First-principles data

crystal; case; theory; remark; log10 of the reaction probability per collision from the gas (300 °C, if the layer doesn't block it)
H abstraction from BH3* forming BH2* and H* on Rh(111) functionalized with 1.9 acac per nm²; 1.57 nm² cell, acac: acetylacetonate; harmonic transition-state theory on RPBE//rev-vdW-DF2; any barrier to entering the layer is left out; 0.0
reaction AlH3(N(CH3)3)* → AlH2(N(CH3)3)* + H* on Ru(0001) precovered with 1.3 hfac per nm²; 1.59 nm² cell, hfac: hexafluoroacetylacetonate; harmonic transition-state theory on r2SCAN+rVV10//rev-vdW-DF2; "the same calculation in rev-vdW-DF2 missed its lab check on clean surfaces' barriers; may be too fast, as any rise to the separated fragments isn't counted"; 0.0